{"formula": "zinc-blende AlAs", "sg": "F-43m", "case": "+0.75% uniaxial strain parallel to [111]", "xc": "GFN1-xTB (tight binding)", "E_strained − E_unstrained [meV/atom]": 0.349, "applied uniaxial stress (σ > 0 for tension) [GPa]": 0.713}